r2SCAN meta-GGA run on FeSi-type CoGe, -2.4% (001) biaxial strain finished: total energy per atom referenced to zero strain = 13.37 meV atom⁻¹, ⟨σ∥⟩ (tension positive) = -7.655 GPa
DFT (PBEsol) run on SrSn₂Se₃ [Immm, no. 71], under uniaxial strain of +1.2% in the [010] direction finished: total energy per atom referenced to zero strain = 1.407 meV atom⁻¹, uniaxial stress (tension positive) = 1.455 GPa
rVV10 run on C₁₄H₁₂Cl₆Si₂ [P-1, no. 2], +1% (001) biaxial strain finished: total energy per atom referenced to zero strain = -0.059 meV atom⁻¹, ⟨σ∥⟩ (tension positive) = 0.171 GPa
rev-vdW-DF2 run on ZrTa2SnSe8 [P2/m], -1% uniaxial strain along [010] finished: total energy per atom referenced to zero strain = 0.679 meV atom⁻¹, uniaxial stress (tension positive) = -0.949 GPa
r2SCAN meta-GGA run on α-Mg₂C₃, -1% (001) biaxial strain finished: total energy per atom referenced to zero strain = 1.689 meV atom⁻¹, ⟨σ∥⟩ (tension positive) = -2.102 GPa
PET-OMat-S (machine-learned potential) run on MoCo₃Si₄ [R3, no. 146], +1% (0001) biaxial strain finished: total energy per atom referenced to zero strain = 2.030 meV atom⁻¹, ⟨σ∥⟩ (tension positive) = 2.644 GPa
SevenNet-0 (machine-learned potential) run on CoPd₄Ni₂Cu [P4mm, no. 99], +2% (001) biaxial strain finished: total energy per atom referenced to zero strain = 2.090 meV atom⁻¹, ⟨σ∥⟩ (tension positive) = 1.020 GPa
MACE-MPA-0 (machine-learned potential) run on Sr2Pt4Si3 [I-4m2], -1% biaxial strain in the (100) plane finished: total energy per atom referenced to zero strain = 2.219 meV atom⁻¹, ⟨σ∥⟩ (tension positive) = -1.823 GPa
MACE-MPA-0+D3(BJ) (machine-learned potential) run on ordered Sn₀.₅Ge₂Si₀.₅N₄ [Pm, no. 6], +3.6% [100]/[010] shear strain finished: total energy per atom referenced to zero strain = 2.228 meV atom⁻¹, shear stress component = 1.545 GPa
EAM (force field) run on TaTiAl₁₀ [R-3, no. 148], -1% (11-20) biaxial strain finished: total energy per atom referenced to zero strain = 0.919 meV atom⁻¹, ⟨σ∥⟩ (tension positive) = -0.908 GPa
r2SCAN meta-GGA run on CaCdPH [P6₃mc, no. 186], +2% (0001) biaxial strain finished: total energy per atom referenced to zero strain = 5.318 meV atom⁻¹, ⟨σ∥⟩ (tension positive) = 2.249 GPa
r2SCAN meta-GGA run on ordered Y₂Se₀.₅Te₂.₅ [C2/m, no. 12], +1.2% (010) biaxial strain finished: total energy per atom referenced to zero strain = 2.127 meV atom⁻¹, ⟨σ∥⟩ (tension positive) = 0.830 GPa
PET-OMAD-S (machine-learned potential) run on Mg₂TiO₄ [Imma, no. 74], -2.4% equibiaxial strain in (010), other strain components zero finished: total energy per atom referenced to zero strain = 13.71 meV atom⁻¹, ⟨σ∥⟩ (tension positive) = -8.899 GPa
DFT (PBEsol) run on β-Li₃TaO₄ [C2/c, no. 15], under uniaxial strain of -3% in the [100] direction finished: total energy per atom referenced to zero strain = 2.817 meV atom⁻¹, uniaxial stress (tension positive) = -3.072 GPa
PET-OMat-S (machine-learned potential) run on Zr2Ti3Ge4 [P21/c], +2.4% biaxial strain in the (001) plane, other dimensions held finished: total energy per atom referenced to zero strain = 18.10 meV atom⁻¹, ⟨σ∥⟩ (tension positive) = 6.629 GPa
DFT-LDA run on TiCl₂ [Fmm2, no. 42], +0.5% (010) biaxial strain finished: total energy per atom referenced to zero strain = 0.380 meV atom⁻¹, ⟨σ∥⟩ (tension positive) = 0.938 GPa
PBEsol+D3(BJ) run on MgHg₂S₃ [Cc, no. 9], under uniaxial strain of -2.4% in the [010] direction finished: total energy per atom referenced to zero strain = 1.585 meV atom⁻¹, uniaxial stress (tension positive) = -0.922 GPa
MACE-MPA-0+D3(BJ) (machine-learned potential) run on Sc₂BiSbSe₆ [Cm, no. 8], +4.5% [001]/[010] shear strain finished: total energy per atom referenced to zero strain = 4.242 meV atom⁻¹, shear stress component = 1.202 GPa
DFT-LDA run on Ru3Co2 [I4/mmm], +1.2% uniaxial strain along [001] finished: total energy per atom referenced to zero strain = 1.620 meV atom⁻¹, uniaxial stress (tension positive) = 3.660 GPa
DFT (PBEsol) run on elpasolite Cs₂NaYbCl₆, +1.2% (001) biaxial strain (remark: 4f levels left out) finished: total energy per atom referenced to zero strain = 0.992 meV atom⁻¹, ⟨σ∥⟩ (tension positive) = 0.541 GPa
PET-OMat-S+D3(BJ) (machine-learned potential) run on Ta₄Os₂NiPdSn₄ [I-4, no. 82], +3% equibiaxial strain in (001), other strain components zero finished: total energy per atom referenced to zero strain = 38.59 meV atom⁻¹, ⟨σ∥⟩ (tension positive) = 9.681 GPa
PET-OMat-S (machine-learned potential) run on SrAuAs [P-6m2], +2.4% biaxial strain in the (0001) plane finished: total energy per atom referenced to zero strain = 13.92 meV atom⁻¹, ⟨σ∥⟩ (tension positive) = 3.498 GPa
DFT (PBEsol) run on ordered CdAlSi₀.₅Ge₀.₅O₄F [C2, no. 5], uniaxially strained by -2.4% along [010], zero transverse strain finished: total energy per atom referenced to zero strain = 6.031 meV atom⁻¹, uniaxial stress (tension positive) = -7.493 GPa
PET-OMAD-S (machine-learned potential) run on Y₄Au₃Zn [P4/mmm, no. 123], -1% (001) biaxial strain finished: total energy per atom referenced to zero strain = 1.604 meV atom⁻¹, ⟨σ∥⟩ (tension positive) = -1.154 GPa